DFT results

Formula  Space group  Case  Functional  Remark  Result
RuTeSe  #198  (100)-oriented surface  r2SCAN  -  specific surface energy 0.9 J m⁻²
Ti$_{5}$C$_{4}$N  #87  -  r2SCAN  -  enthalpy of formation -1.2 eV atom⁻¹
clinopyroxene magnesium metagermanate  #15  -  HSE06 with spin-orbit coupling where it matters, over all directions  -  effective mass of electrons 0.39 m_0
thorium osmium boride ThOs$_{2}$B$_{2}$  #70  -  r2SCAN  -  volume per atom 15 Å3/atom
InGa$_{3}$O$_{3}$N$_{2}$  #194  -  HSE06  -  calculated band-gap energy 2.6 eV
MgSnF$_{6}$ (magnesium hexafluorostannate)  #148  -  HSE06  -  calculated band-gap energy 7.8 eV
Cu3ZnRuIr3Te16  R-3  -  r²SCAN+rVV10  -  bulk modulus B 83 GPa
magnesium nickel scandium oxide Mg$_{10}$Ni$_{5}$Sc$_{4}$O$_{21}$  #12  -  r²SCAN+U  -  net magnetic moment μ 0.0 μ_B/atom
rubidium zinc aluminum fluoride RbZnAlF$_{6}$  #62  -  HSE06  -  calculated band-gap energy 7.7 eV
Fe2TaAl  I4/mmm  -  r2SCAN  -  shear modulus of elasticity 160 GPa; Young's modulus E 393 GPa
Ca-Mg-Pt compound CaMg$_{2}$Pt  #62  (001)-oriented surface  r2SCAN  -  specific surface energy 0.8 J m⁻²
Ba$_{2}$CaB$_{2}$N$_{4}$  #166  (01$\bar{1}$2)-oriented surface  r²SCAN+rVV10  may be polar  specific surface energy 1.2 J m⁻²
copper aluminum oxide Cu$_{2}$AlO$_{2}$  #164  (10$\bar{1}$0)-oriented surface  r2SCAN  -  specific surface energy 1.1 J m⁻²
AgHIF  #36  (110)-oriented surface  r²SCAN+rVV10  -  specific surface energy 0.2 J m⁻²
Ge11Si6  I-4  -  HSE06  -  volume per atom 22 Å3/atom
Rh-In-Sn compound Rh$_{3}$In$_{3}$Sn  #11  -  r2SCAN  -  enthalpy of formation -0.5 eV atom⁻¹
copper titanium oxide Cu$_{2}$TiO$_{3}$  #12  -  r²SCAN+U  -  enthalpy of formation -1.9 eV atom⁻¹
La3VO7  P63  -  HSE06  -  calculated band-gap energy 4.3 eV
Nb-Al compound Nb$_{4}$Al  #69  (111)-oriented surface  r2SCAN  -  specific surface energy 2.3 J m⁻²
titanium platinum aluminum antimonide Ti$_{2}$Pt$_{2}$AlSb  #115  (201)-oriented surface  r2SCAN  may be polar  specific surface energy 1.8 J m⁻²
Tl2Ru2O7  Fd-3m  -  HSE06  -  calculated band-gap energy 1.1 eV
hafnium tin oxide HfSn$_{2}$O$_{4}$  #135  -  r²SCAN+rVV10  -  net magnetic moment μ 0.0 μ_B/atom
tungsten aluminum germanide WAlGe  #43  -  r2SCAN  -  shear modulus of elasticity 109 GPa; Young's modulus E 275 GPa
Ca2Y4O4TeF6  I4/mmm  interstitial H  r²SCAN, against HSE06's band edges  -  defect formation energy of interstitial hydrogen in the +1 charge state for E$_{F}$ at the top of the valence band 1.45 eV